a mean-field microkinetic model on rev-vdW-DF2 (worse than guessing on published processes) run on thermal atomic layer deposition of iridium on the Ir(211) surface from Ir(EtCp)(chd) followed by O2 and then H2, doses: 10 Pa for 2 s then 100 Pa for 10 s then 100 Pa for 10 s, with 5 s purges, chd: 1,3-cyclohexadiene (remark: this model missed its lab check; every site acts as a step edge in the model; the precursor already loosens a ligand as it lands; the model has no sink for the precursor's carbon, so any that stays limits growth; etching; that may be false, as this functional puts deposition too far uphill; the outcome rests on a by-product's vapour pressure, which is very unsure; etching may be this functional's error) finished: net GPC (Ir, 400 °C) = -2.8 atoms/nm²